Computed values

compound & symmetry & method & result \\
\hline
Co5Ni & Amm2 & PBEsol & resistivity at 300 K (a) 3.2 μΩ cm; resistivity at 300 K (b) 2.3 μΩ cm; resistivity at 300 K (c) 2.4 μΩ cm \\
SmGaSb2 & C2221 & r²SCAN & resistivity at 300 K (a) 28 μΩ cm; resistivity at 300 K (b) 270 μΩ cm; resistivity at 300 K (c) 29 μΩ cm \\
NdAg2Si2 & I4/mmm & r²SCAN & resistivity at 300 K (a) 12 μΩ cm; resistivity at 300 K (c) 14 μΩ cm \\
PdPt$_{2}$Zn$_{3}$ & P4/mmm & r²SCAN & resistivity at 300 K (a) 4.1 μΩ cm; resistivity at 300 K (c) 2.7 μΩ cm \\